At the HSE level, NiO₄V (C2/c) shows a calculated least direct gap of 2.04 eV. At the r²SCANh level, SiTeS (P21/c) shows a calculated least direct gap of 2.96 eV, a calculated band gap with spin-orbit coupling of 2.83 eV, a density of 3.32 g/cm³ and an energy above competing phases of 23 meV/atom. At the HSE level, BiO₅PbV (P1̄) shows a calculated least direct gap of 4.16 eV, a density of 6.69 g/cm³ and an energy above competing phases of -13 meV/atom. According to HSE, RbIrS2 (R-3m) has a calculated least direct gap of 2.49 eV. At the HSE level, monoclinic AlNbO4 (C2/m) shows a calculated least direct gap of 5.37 eV. At the HSE level, GeS₃Si (P2₁/c) shows a calculated least direct gap of 3.10 eV. At the HSE level, CSY₂ (R3̄m) shows a calculated least direct gap of 0.74 eV. According to r²SCANh, GeSeSn₄Te₄ (R3m) has a calculated least direct gap of 0.74 eV, a density of 6.09 g/cm³ and an energy above competing phases of 36 meV/atom. At the r²SCAN level, CdK₂O₂ (Pbcn) shows a calculated least direct gap of 1.87 eV. According to HSE, S₄SeZn₅ (I4̄) has a calculated least direct gap of 3.15 eV and a calculated band gap with spin-orbit coupling of 3.10 eV. At the HSE level, Al₄AsBi₃ (P4̄3m) shows a calculated least direct gap of 0.63 eV. According to r²SCAN, CaSb3O7 (Pc) (no spin) has a calculated least direct gap of 1.91 eV.